Calculated properties

Formula & Symmetry & Case & Theory & Remark & Electron affinity [eV] \\
\hline
HfTiSnS6 & R3 & atomically thin sheet, 1 layer thick & MS1 & doubtful & 5.83 \\
ScInAl2N4 & P3m1 & (11-20) surface, 6.6 Å film & HSEsol & - & 2.96 \\
HfPo & P6$_{3}$/mmc, No. 194 & (10$\bar{1}$0) facet, film thickness 6.4 Å & HSE06 hybrid DFT & - & 3.49 \\
Th$_{2}$S$_{2}$SeH$_{2}$ & - & Ce substituting for Th ($\mathrm{Ce_{Th}}$) in a sheet, x_Ce = 25% & DFT (PBEsol) & doubtful & 5.98 \\
CsC$_{2}$N$_{5}$ & C2/c, No. 15 & (001) facet, film thickness 12.0 Å & HSE12 & - & 1.44 \\
TiPtSe$_{4}$ & C2/m, No. 12 & 2D sheet, 2L & HSE06+D3 & - & 4.69 \\
K$_{2}$MnGeF$_{6}$ & R$\bar{3}$, No. 148 & (10$\bar{1}$0) facet, film thickness 7.0 Å & HSE06 hybrid DFT & - & 1.06 \\
CsLiHgF$_{6}$ & P312, No. 149 & (11$\bar{2}$0) facet, film thickness 8.2 Å & DFT-LDA & doubtful: the cells may differ in a second way, such as a distortion that only some of them made, so their differences needn't come from the stated change & 7.54 \\
RbNbAsO$_{5}$Cl & P4/nmm, No. 129 & (100) facet, film thickness 10.0 Å & r2SCAN meta-GGA & - & 4.17 \\
Ga$_{3}$Al$_{2}$As$_{5}$ & I$\bar{4}$m2, No. 119 & (100) facet, film thickness 8.0 Å & r2SCAN meta-GGA & - & 4.01 \\
GaAl$_{2}$As$_{3}$ & Cmc2$_{1}$, No. 36 & (010) facet, film thickness 10.4 Å & HSE06 hybrid DFT & - & 3.65 \\
Cd$_{2}$SeTe & P4/nmm, No. 129 & (100) facet, film thickness 8.3 Å & sX-LDA & doubtful: this k-mesh is coarse for a metal & 4.04 \\
MgTi$_{3}$O$_{6}$ & R$\bar{3}$, No. 148 & (11$\bar{2}$0) facet, film thickness 10.3 Å & HSE06 hybrid DFT & - & 3.32 \\
AlNbO4 & P2/c & (001) surface, 7.3 Å film & HSE03 & - & 3.49 \\
Cd$_{2}$Hg$_{2}$ZnS$_{5}$ & I$\bar{4}$m2, No. 119 & (100) facet, film thickness 6.1 Å & HSE06 hybrid DFT & - & 4.01 \\
SnZrO$_{3}$ & R$\bar{3}$, No. 148 & 2D sheet, 3L & r²SCAN+rVV10 & - & 2.66 \\
SrMnZrN$_{3}$ & P2$_{1}$/m, No. 11 & (010) facet, film thickness 9.9 Å & HISS & doubtful: this k-mesh is coarse for a metal & 2.41 \\
SrSbS2I & P21/m & (010) surface, 7.9 Å film & HSE06 hybrid DFT & - & 2.81 \\
CdHgS$_{2}$ & I$\bar{4}$2d, No. 122 & (110) facet, film thickness 6.2 Å & DFT (PBEsol) & - & 4.41 \\
Li$_{3}$LaAs$_{2}$ & - & (10$\bar{1}$0)-oriented slab, ~11 Å thick, outermost Li replaced by Cu & DFT (PBEsol) & - & 4.56 \\
CsNaZnS2 & C2/c & (100) surface, 10.0 Å film & HSE06 hybrid DFT & - & 2.70 \\
Li2HfBr6 & P-31m & sheet, 1 layer & rev-vdW-DF2 & - & 4.11 \\
antifluorite Mg2Ge & Fm-3m & (110) surface, 6.7 Å film & HSE06 hybrid DFT & - & 4.02 \\
Ba$_{2}$SrSb$_{2}$ & P$\bar{3}$m1, No. 164 & (11$\bar{2}$0) facet, film thickness 8.6 Å & TASK & - & 1.26 \\